Within DFT-PBEsol, zinc-site silver (site 2 of 2) in Zn2MgO3 [P-3m1] (1 in 16) is found to have a net spin moment of the cell of 0.996 μB and a largest spin moment on one atom of 0.362 μB.

Mo2Ti [P-3m1] was studied in DFT-PBEsol, where its calculated band gap equals 0.00 eV.

Within rVV10, Ge2SbS3 [P2_1/m] is found to have a bulk modulus of 23 GPa.

a Ga2SiSe(110) slab [I-42d] (6.0 Å film) was studied in PET-OMat-S (machine-learned potential), where its surface energy equals 0.62 J/m².